| crystal | space group | case | method | remark | result |
|---|---|---|---|---|---|
| breakdown of CCHCHCCHC already adsorbed on rhodium (111) into CCHCHC* and CHC* | - | - | harmonic transition-state theory on RPBE//rev-vdW-DF2 | - | log10(k_f/s⁻¹) at 200 °C -1.6; log10(k_f/s⁻¹) at 300 °C 1.1; log10(k_f/s⁻¹) at 400 °C 3.0; log10 of the site-normalized backward rate constant in s⁻¹ at unit coverages, 300 °C 2.4 |
| ligand-exchange equilibrium [WO₂(OH)₂(H₂O)₂] + H₄SiO₄ ⇌ [WO₂(H₃SiO₄)(OH)(H₂O)₂] + H₂O in water | - | ligand, in any protonation state: silicate | ωB97M-V/SMD//B3LYP-D4 with 12 explicit outer waters | not checked against measurements, and ωB97M-V/SMD's mean absolute error on binding constants is 1.8 log units | logarithmic equilibrium constant log K at 25 °C 0.7; standard free energy of reaction (ΔG°_r, 25 °C) -4.0 kJ/mol |
| HfO₄Zr | Pc | oxygen divacancy, polar orthorhombic phase, Hf and Zr in alternate (001) planes, charge -1, spin 1/2, on the O site with 2 Hf and 2 Zr at a mean 2.19 Å and the O site with 2 Hf and 2 Zr at a mean 2.19 Å, about C1 symmetry, nucleus: Hf with 5 O at 2.03 to 2.21 Å, 3.31 Å from the atom with the most spin | PBEsol on HSE06 geometries | hardly checked against measurements for such a metal; this charge is never the stable one; the isotropic part lacks core polarization | isotropic component of the ¹⁷⁷Hf hyperfine tensor 58.2 MHz; dipolar ¹⁷⁷Hf hyperfine coupling constant T (A∥ = a_iso + 2T) 4.70 MHz |
| oxidative attack of peracetic acid on the Ge–Si bond of GeH(SiH₃)₂–SiH₃ (a cluster mimicking SiGe) in aqueous medium | - | etchant conc. 1 M, single-step oxidation, 3 added explicit H₂O | r²SCAN-D4/SMD//B3LYP-D4 | this method missed its lab check; ωB97M-V's barriers for Ge and SiGe are far above those from measured etch rates | Δ‡G at 25 °C (greatest increase from the reactants or any preceding local minimum) 72.5 kJ/mol; log10 of the Eyring rate constant per bond (s⁻¹) at 25 °C and 1 M etchant 0.1 |
| pair of neutral O and La atoms in vacuum | - | lowest electronic state identified | scalar-relativistic r²SCAN | - | HOMO eigenvalue at an interatomic distance of 0.6 Å -3.49 eV; HOMO eigenvalue at an interatomic distance of 0.7 Å -3.29 eV; HOMO eigenvalue at an interatomic distance of 0.8 Å -2.87 eV; HOMO eigenvalue at an interatomic distance of 0.9 Å -2.45 eV; HOMO eigenvalue at an interatomic distance of 1 Å -2.40 eV; HOMO eigenvalue at an interatomic distance of 1.1 Å -2.41 eV |
| clean (0001) facet of Ru | - | reaction MoOF4 → MoOF3* + F*, slab cell with a surface area of 1.01 nm² | rev-vdW-DF2//r²SCAN+rVV10 | r2SCAN+rVV10 missed its lab check on barriers; a higher saddle may lie on the way | energy of the transition state with respect to the separated reactants -1.67 eV |
| gas-phase proton-transfer reaction TaF₅ + HCl → TaClF₄ + HF | - | - | transition-state theory with Eckart tunneling on CCSD(T)//ωB97X-D3(BJ) | the same calculation in ωB97M-V missed its lab check on rates; its basis overbinds saddles with such heavy atoms, so the barrier is probably too low | log₁₀[k_∞(100 °C)/(cm³ molec⁻¹ s⁻¹)] -16.3; log₁₀[k_∞(200 °C)/(cm³ molec⁻¹ s⁻¹)] -15.6; log₁₀[k_∞(300 °C)/(cm³ molec⁻¹ s⁻¹)] -15.1; log₁₀[k_∞(400 °C)/(cm³ molec⁻¹ s⁻¹)] -14.7 |
| atomic F adsorbed on hydroxylated monoclinic HfO2(-111), with 2.3 terminal OH, 2.3 bridging OH and 2.3 H2O per nm² | - | coverage of 0.76 × 10¹⁴ cm⁻² | r²SCAN+rVV10 | - | length of the shortest adsorbate-to-surface F-Hf bond 2.00 Å; length of the shortest O-H···F H-bond, measured from the surface H atom to the acceptor 1.84 Å |
| gas-phase reaction Ga(NH2) → Ga + NH2 | - | - | a collision-limit estimate on ωB97M(2)//PBE0-D3(BJ) | not checked against measurements | upper-limit estimate of log10(k_∞ / s⁻¹) at T = 200 °C -24.4; upper-limit estimate of log10(k_∞ / s⁻¹) at T = 300 °C -17.4; upper-limit estimate of log10(k_∞ / s⁻¹) at T = 400 °C -12.4 |
| substitutional C_O in the a-SiO₂-based stack between TaN(001) electrodes, O excess 4.0 nm⁻² | - | N = 8.0×10¹³ cm⁻², 2.3 Å from the electrode's outermost plane at interface 1, site with 1 Si and 1 Ta bonds | HSE06 | one site in one model; only its sign was checked against measurements | ΔΦ_e, positive for increasing effective work function 0.20 eV |
| gas-phase protolysis WH2Cp2 + HCl → WHCp2Cl + H2 | - | - | ωB97X-D3(BJ) | - | ΔS‡ (298 K, 1 bar, singlet path, vs. separated reactants) -132.3 J/(mol K); change in zero-point energy on going from the free reactants to the singlet transition state 1.6 kJ/mol |
| the gas-phase reaction Al(CH3CH(CH2)CH3)Br2 → AlHBr2 + CH3C(CH2)CH3 | - | - | ωB97M-V//PBE0-D3(BJ) | this method missed its lab check | ΔH_rxn at 298 K 115.1 kJ/mol |
| a-InGaZnO₄ (low density, 4.75 g/cc) | - | nearest metal to an H on metal at an O vacancy holding two H (charge +2) | r²SCAN | such values missed their lab check; a learned potential made the glass | average magnitude of C_Q(⁷¹Ga) over 6 such Ga sites 17.7 MHz; ⁷¹Ga nuclear quadrupole coupling constant C_Q (smallest absolute value, 6 sites with Ga in that position) 10.9 MHz; largest magnitude of the ⁷¹Ga quadrupole coupling constant C_Q over 6 sites where the metal is Ga 32.3 MHz; 1σ scatter in the magnitude of C_Q(⁷¹Ga) over 6 sites occupied by Ga 7.9 MHz |
| amorphous phase of In-Ga-Zn-O with 1:1:4 cation stoichiometry | - | Ga atom (bonded to 4 O; 3.14 Å from the defect) at an O vacancy (charge 0; the missing O was bonded to 2 Ga and 1 Zn; nearest metals Ga at 1.4 Å, Ga at 1.6 Å, Zn at 1.7 Å, Ga at 3.1 Å and Ga at 3.5 Å) | r²SCAN | not checked against measurements; a learned potential made the glass; with the core hole its sign may differ | Ga 1s XPS binding energy shift (initial-state approximation) referenced to the mean of all Ga sites in the defect-free film -0.07 eV; initial-state Ga 1s core-level shift (CLS) from the same atom's binding energy in the pristine structure 0.12 eV |
| SiFN(CH₃)₂* → N(CH₃)₂* + SiF* over the Si-terminated (011) facet of IrSi (b < a < c) | - | - | r²SCAN+rVV10//rev-vdW-DF2 | not checked against measurements | reaction energy E_rxn, non-interacting separate adsorbates 0.83 eV |
| fcc Ca | Fm-3m | - | RPBE + Boltzmann transport with electron-phonon scattering | the same calculation in r2SCAN missed its lab check on Hall coefficients for a constant mean free path | low-field Hall coefficient R_0 at T = 295 K -3.05 ×10⁻¹⁰ m³/C; lattice-scattering-limited Hall mobility at 295 K 46 cm² V⁻¹ s⁻¹ |
| Al₃Ru₂ | I4/mmm | silicon at the ruthenium position | PBEsol + defect scattering theory | not checked against measurements | direction-averaged residual resistivity per atomic percent in the dilute limit 55.5 μΩ cm per at.% |
| CH₃(ads) layer on C49-TiSi₂(021) (Si-term., a < c < b) | - | lateral cell area: 1.36 nm² | RPBE//rev-vdW-DF2 | not checked against measurements; the surface itself rearranges; at best metastable in rev-vdW-DF2; may be far too high, as forms that rebuild the surface were set aside | mean adsorption energy (per adsorbate, negative for favorable adsorption) at a surface density of 9.6 nm⁻² -1.58 eV; mean adsorption energy (per adsorbate, negative for favorable adsorption) at a surface density of 11.1 nm⁻² -1.33 eV; mean adsorption energy (per adsorbate, negative for favorable adsorption) at a surface density of 11.8 nm⁻² -1.08 eV |
| sinoite (N₂OSi₂) | - | oxygen vacancy, total magnetization (μB): 0 for q = 0, 1 for q = -1 | HISS | this method missed its lab check | (0/1-) thermodynamic transition level above the valence band edge 6.40 eV; (0/1-) thermodynamic transition level below the conduction band edge 1.03 eV |
| the gas-phase silylation AlH(CH3)2 + SiH2Cl2 → Al(SiHCl2)(CH3)2 + H2 | - | - | PW6B95-D3(BJ)//ωB97X-D3(BJ) | not checked against measurements | activation enthalpy at 298 K relative to the separated reactants on the singlet surface 89.5 kJ/mol |
| amorphous phase of In-Ga-Zn-O with 1:2:1 cation stoichiometry | - | metal with a share of the trapped electrons at an O vacancy (charge 0) | r²SCAN ΔSCF | not checked against measurements; a learned potential made the glass; some sites include a lasting rearrangement of the glass | mean Ga 2p core-level binding-energy shift over 19 Ga sites (relative to the Ga mean in the defect-free film) -0.33 eV; lowest Ga 2p binding energy shift among 19 Ga sites with respect to the Ga average in the defect-free film -0.78 eV; Ga 2p BE shift vs. the defect-free film's Ga mean (highest of 19 sites occupied by Ga) 0.04 eV; Ga 2p binding energy shift scatter (1σ, 19 sites where the selected atom is Ga) 0.25 eV; mean In 3d core-level binding-energy shift over 11 In sites (relative to the In mean in the defect-free film) -0.43 eV; lowest In 3d binding energy shift among 11 In sites with respect to the In average in the defect-free film -0.93 eV |
| N on O's site with added F near the interface of amorphous Al2O3 on amorphous InGaZnO4 | - | 0.2 Å into the amorphous InGaZnO4 from interface 1 | HSE06 | one site in one model; its depth differs with its charge | total spin magnetization in charge state +3 1 Bohr magnetons; largest Hirshfeld atomic magnetic moment, on N, in charge state +3 0.53 Bohr magnetons |
| S adatom on amorphous SiO₂ with 4.1 OH/nm² | - | coverage of 0.69 × 10¹⁴ cm⁻² | RPBE-D3//r²SCAN+rVV10 | the same calculation in r2SCAN+rVV10 missed its lab check; one small patch, and a learned potential made the glass; the surface is metastable, as it has a lower form; a bond of the surface opens | energy of adsorption, negative when adsorption is favorable -1.68 eV |
| amorphous phase of In-Ga-Zn-O with 5:1:3 cation stoichiometry | - | O atom (bonded to 1 In and 3 Zn; 2.61 Å from the defect) at an O vacancy holding two H (charge 0; as two H on metals; the missing O was bonded to 3 In and 1 Zn; nearest metals In at 2.0 Å, In at 2.5 Å, Zn at 2.5 Å, In at 2.7 Å and In at 2.8 Å) | r²SCAN | not checked against measurements; a learned potential made the glass; includes a lasting rearrangement of the glass; with the core hole its sign may differ | O 1s XPS binding energy shift (initial-state approximation) referenced to the mean of all O sites in the defect-free film 0.04 eV; initial-state O 1s core-level shift (CLS) from the same atom's binding energy in the pristine structure 0.14 eV |
| the reaction SiH2N(CH3)2* → SiHN(CH3)2* + H* on Mo(111) | - | - | r²SCAN+rVV10//rev-vdW-DF2 | not checked against measurements | reaction energy E_rxn, non-interacting separate adsorbates -0.20 eV |
| amorphous phase of In-Ga-Zn-O with 1:3:2 cation stoichiometry | - | O atom (neighbours Ga at 1.81 Å (which has 4 O), In at 2.11 Å (5 O), In at 2.24 Å (6 O)), no defects, quench #4, broadening = 1 eV, energy calibrated to expt. ZnO peak | r²SCAN with half a core hole | not checked against measurements; a learned potential made the glass | O K-edge absorption intensity at the top of peak 1 of 3 (as a cross section) 1.02 Mb; σ_abs at O K-edge peak 2 of 3 0.87 Mb; oxygen K-edge X-ray absorption cross section at peak 3 of 3 0.56 Mb |
| Si0.5Ge0.5(100)-(2×1), with one H on each dimer atom | - | N atom (in C9H24HfN3; bonded to 2 C and Hf; one of 3 alike) of the adsorbed product of the step Si-H* + Hf(NEtMe)4 → Si-Hf(NEtMe)3* + HNEtMe, coverage 0.82 per nm² | PBEsol ΔSCF on r²SCAN+rVV10 geometries | not checked against measurements; one random arrangement of the alloy; the product may have lower forms | nitrogen 1s core-level shift (CLS) from the N site with 2 C and one Hf as nearest neighbours in an isolated Hf(NEtMe)4 molecule -0.08 eV |
| Σ9 (221)[1-10] symmetric tilt grain boundary in rock-salt TiN | - | - | r²SCAN | not checked against measurements | grain-boundary energy γ_GB 2.4 J m-2; excess volume divided by interface area, δV 0.60 Å |
| LiRuGa2 | Fm-3m | - | PBEsol + Boltzmann transport with electron-phonon scattering | the same calculation in r2SCAN missed its lab check | ρ_ph(295 K) 18.6 μΩ-cm; electron mean free path λ at 295 K, from the ρλ product and the phonon-limited resistivity 4.64 nm |
| vapor-phase ligand metathesis of Rh(CH₂CHCH₂)₃ with AlH(CH₃)₂ giving RhH(CH₂CHCH₂)₂ and Al(CH₂CHCH₂)(CH₃)₂ | - | - | ωB97M-V//ωB97X-D3(BJ) | not checked against measurements | heat of reaction ΔH at 298 K 6.9 kJ/mol; free enthalpy of reaction Δ_rG at 100 °C and 1 bar -1.3 kJ/mol; free enthalpy of reaction Δ_rG at 200 °C and 1 bar -3.6 kJ/mol; free enthalpy of reaction Δ_rG at 300 °C and 1 bar -6.0 kJ/mol; free enthalpy of reaction Δ_rG at 400 °C and 1 bar -8.4 kJ/mol |
| unpassivated Au(111) surface | - | reaction SiMe3(NMe2) → SiMe3* + NMe2* (dissociative adsorption), lateral cell area of 1.16 nm² | r²SCAN+rVV10 | - | q_B(reacting Si, TS) 2.60 e; q_B(reacting N, TS) -1.00 e |
| gas-phase reaction IrF6 + NH3 → IrF5(NH2) + HF | - | - | PBE0-D3(BJ) | not checked against measurements; a ground state's spin is unsure | heat of reaction at 298 K (ΔH, negative if exothermic) -71.8 kJ/mol; entropy change of the reaction at 298 K and 1 bar 18 J/(mol K) |